Task: estimate the r2SCAN meta-GGA result for 2H-TaS2 [P6_3/mmc] (-1.5% uniaxial strain along [1-100]).
Answer: N(E) within ~0.2 eV of EF 0.748 states/eV per atom

Q: What does vdW-DF-cx give for Zn3Al [Cmmm] (remark: doubtful)?
A: The N(E) within ~0.2 eV of EF is 0.270 states/eV per atom.

Q: What does r2SCAN+SOC give for tetragonal Pt2Si?
A: The N(E) within ~0.2 eV of EF is 0.254 states/eV per atom and the ⟨vF⟩ is 9.847 10⁵ m/s.

Q: What does DFT (PBEsol) give for Zr2Ag3Ge [Pmm2] (on the lattice of Zr2Zn3Ge)?
A: The N(E) within ~0.2 eV of EF is 0.591 states/eV per atom.

Q: What does DFT (PBEsol) give for BaTi2P2 [I4/mmm]?
A: The N(E) within ~0.2 eV of EF is 0.873 states/eV per atom, the arithmetic mean of the Voigt and Reuss shear moduli is 34.40 GPa, the E_VRH is 87.97 GPa, the single-crystal elastic constant C11 is 101.5 GPa, the single-crystal elastic constant C12 is 68.25 GPa and the single-crystal elastic constant C13 is 40.17 GPa.

Q: What does r2SCAN meta-GGA give for MgTaN2 [I41/amd]?
A: The N(E) within ~0.2 eV of EF is 0.202 states/eV per atom.

Task: estimate the optB88-vdW result for Cu4SSeTe2 [P3m1] (+3% biaxial strain in the (10-10) plane, other dimensions held).
Answer: N(E) within ~0.2 eV of EF 0.807 states/eV per atom

Task: estimate the HSE06 hybrid DFT result for ordered Sn0.5Ge0.5 [R-3m] (-1% biaxial strain in the (0001) plane).
Answer: N(E) within ~0.2 eV of EF 0.102 states/eV per atom

Q: What does OFR2 give for HfTiSe2Te2 [Pm] (+1% biaxial strain in the (100) plane)?
A: The N(E) within ~0.2 eV of EF is 0.302 states/eV per atom.

Q: What does BEEF-vdW give for RuNbCN [Amm2] (on the lattice of RuMoCN) (remark: doubtful: the average over energy may be far from the value at the Fermi level itself, and can even change the other way)?
A: The N(E) within ~0.2 eV of EF is 0.489 states/eV per atom.

Q: What does HSE06 hybrid DFT give for SrCaAu2Zn2 [P-3m1]?
A: The N(E) within ~0.2 eV of EF is 0.501 states/eV per atom.

Q: What does OFR2 give for Sr2NbO4 [I4/mmm] (+2% uniaxial strain along [110])?
A: The N(E) within ~0.2 eV of EF is 0.417 states/eV per atom, the E(ε) − E(0) is 2.305 meV atom⁻¹ and the applied uniaxial stress (σ > 0 for tension) is 2.607 GPa.

Q: What does DFT (PBEsol) give for SrAg2Ga [R-3m]?
A: The N(E) within ~0.2 eV of EF is 0.504 states/eV per atom, the ⟨vF⟩ is 6.691 10⁵ m/s, the arithmetic mean of the Voigt and Reuss shear moduli is 22.71 GPa, the E_VRH is 58.82 GPa, the isotropic Poisson ratio (VRH) is 0.295 and the isotropic aggregate VP is 3.456 km s⁻¹.

Task: estimate the TPSS result for Sr [Im-3m].
Answer: N(E) within ~0.2 eV of EF 1.576 states/eV per atom and ⟨vF⟩ 2.681 10⁵ m/s

Q: What does r2SCAN+SOC give for ordered Hf0.25Ti0.75N [Pmmm]?
A: The N(E) within ~0.2 eV of EF is 0.383 states/eV per atom.

Task: estimate the PBEsol+D3(BJ) result for In2C [P6_3/mmc].
Answer: N(E) within ~0.2 eV of EF 0.097 states/eV per atom

Task: estimate the r2SCAN meta-GGA result for HfZrCN [R3m].
Answer: N(E) within ~0.2 eV of EF 0.233 states/eV per atom, ⟨vF⟩ 8.809 10⁵ m/s, free-carrier plasma energy averaged over all directions 6.663 eV, basal-plane Drude plasma energy ħω_p 6.791 eV, c-axis Drude plasma frequency 6.399 eV and product of resistivity and electron mean free path, averaged over directions 10.67 10⁻¹⁶ Ω m²

Q: What does DFT-LDA give for IrCd2 [Fm-3m]?
A: The N(E) within ~0.2 eV of EF is 0.393 states/eV per atom, the ⟨vF⟩ is 6.452 10⁵ m/s, the arithmetic mean of the Voigt and Reuss shear moduli is 24.67 GPa, the E_VRH is 69.49 GPa, the single-crystal elastic constant C11 is 160.1 GPa and the single-crystal elastic constant C12 is 110.2 GPa.

Task: estimate the rev-vdW-DF2 result for FeRh4Ge3 [P4/mmm].
Answer: N(E) within ~0.2 eV of EF 0.914 states/eV per atom, spin polarization near the Fermi level -38.57 % and largest on-site spin moment 2.950 μ_B

Q: What does r2SCAN+SOC give for IrB2 [P63/mmc]?
A: The N(E) within ~0.2 eV of EF is 0.380 states/eV per atom.

Q: What does r2SCAN meta-GGA give for La4SnSe3 [I4/mmm]?
A: The N(E) within ~0.2 eV of EF is 0.438 states/eV per atom.

Q: What does DFT-LDA give for In2B3As4Sb [Cm]?
A: The N(E) within ~0.2 eV of EF is 0.081 states/eV per atom.

Task: estimate the TASK result for B5N3As2 [Imm2] (on the lattice of B5N3P2).
Answer: N(E) within ~0.2 eV of EF 0.029 states/eV per atom

Task: estimate the DFT (PBEsol) result for Sc2Co2MnCuGe4 [C222].
Answer: N(E) within ~0.2 eV of EF 0.598 states/eV per atom, spin polarization near the Fermi level -1.75 %, arithmetic mean of the Voigt and Reuss shear moduli 52.87 GPa, E_VRH 140.6 GPa, largest on-site spin moment 1.992 μ_B and isotropic Poisson ratio (VRH) 0.330